Simulation summary

crystal; symmetry; system; theory; remark; surface energy [J/m2]; observed
YAP (yttrium orthoaluminate); -; (100) surface plane, slab thickness = 10.7 Å; PW91; doubtful: it includes the strain energy of another functional's geometry; 1.53; -
rutile-type silicon dioxide; -; (001) surface plane, slab thickness = 5.4 Å; RPBE; doubtful: it includes the strain energy of another functional's geometry; 0.61; SiO2 (phase not stated): mean surface energy = 0.287 J/m²
CdMnS2; R3m; (11-20) surface plane, slab thickness = 8.2 Å; PET-OMat-S (machine-learned potential); not the ground state; 0.39; -
CoNiSi4; P4/mmm; (101) surface, 12.3 Å film; PBEsol; -; 1.56; -
Ba3Al3SiGe2; R32; (10-10) surface plane, slab thickness = 6.6 Å; PET-OMat-S (machine-learned potential); -; 0.67; -
AgMg3; P6_3/mmc; (0001) surface plane, slab thickness = 7.3 Å; PBEsol; -; 0.80; -
Nb2AlC MAX phase; -; (10-10) surface plane, slab thickness = 10.8 Å; SevenNet-0 (machine-learned potential); -; 2.65; -
K5Sr2Bi3; I4/mmm; (100) surface plane, slab thickness = 5.7 Å; PET-OMat-S (machine-learned potential); -; 0.22; -
RuNiSi2; P2_1; (001) surface plane, slab thickness = 9.1 Å; MACE-MPA-0 (machine-learned potential); -; 1.61; -
TaGeSi; Fdd2; (010) surface plane, slab thickness = 6.5 Å; LDA; -; 2.26; -
TaNSe; P2_1/c; (001) surface plane, slab thickness = 5.6 Å; r2SCAN+rVV10; doubtful: it includes the strain energy of another functional's geometry; 1.19; -
Hf3Zr3SiC2N3; Cm; (010) surface plane, slab thickness = 10.0 Å; PBEsol; -; 3.24; -
YVSi2; Pmc21; (010) surface, 16.1 Å film; PBE; -; 1.37; -
LaIrNiAs2; P4/nmm; (100) surface plane, slab thickness = 8.7 Å; PBE; -; 0.93; -
Sc5InN6; Cmmm; (010) surface, 20.5 Å film; PBE; -; 1.14; -
bismuth antimonide; R3m; (11-20) surface plane, slab thickness = 6.7 Å; PBE; -; 0.40; -